DFT results

compound  space group  system  method  remark  result
NbTaCN  P3m1  -  PBEsol  -  bulk elastic modulus 229 GPa
wurtzite MgTe  P63mc  -  revPBE  -  bulk elastic modulus 32 GPa
SnSi5C6  P3m1  (0001) plane strained biaxially by +2.25%  PBE+D3  -  electron effective mass 0.38 m_0
RuPdGe  P4/nmm  -  PBE  -  magnetization M 0.17 μ_B/atom
TiNbPb2O6  P4/mmm  -  PBE  doubtful: the k-mesh, or the interpolation on it, may be too coarse  mean density of states in a window of roughly ±0.2 eV centred on EF 0.230 states/eV per atom
MoTe2  -  two-dimensional structure  r2SCAN+SOC  -  electron affinity 3.70 eV
zinc-blende SiGe  -  -  optB88-vdW  -  computed Eg^dir 1.367 eV
Mn4In2O9  C2/m  -  PBE+U  -  lattice parameter along the a axis 17.44 angstrom; length of lattice vector b 3.629 angstrom; lattice parameter c 13.03 angstrom; ∠(a, c) of the conventional cell 113.8 °